## Al-Sc compound Al2Sc (No. 227), V_{Sc}-C_{i} pair, in a hole beside the vacant site
r2SCAN results
remark: not checked against measurements
formation energy relative to that of another arrangement of the same pair: -0.06 eV
formation energy above that of the most favorable C site, at the Al-rich extreme where the formation energy of a native defect falls to zero: 0.90 eV
formation energy above that of the most favorable C site, at the Sc-rich extreme where the formation energy of a native defect falls to zero: 3.02 eV
formation energy above that of the most favorable C site, for chemical potentials at the middle of their allowed range: 1.96 eV